Computed values

iridium monoboride [#186] was studied in r2SCAN, where its formation enthalpy equals 0.10 eV/atom.
Within r2SCAN, Al<sub>3</sub>Co<sub>2</sub>Mn [#123] is found to have a formation enthalpy of -0.45 eV/atom.
Ag<sub>2</sub>AsGaHg<sub>2</sub>Se<sub>6</sub> [#8] was studied in r2SCAN, where its formation enthalpy equals -0.29 eV/atom.
Within r2SCAN+rVV10, ordered Ge<sub>0.5</sub>Si<sub>0.5</sub>S<sub>2</sub> [#115] is found to have a formation enthalpy of -0.53 eV/atom.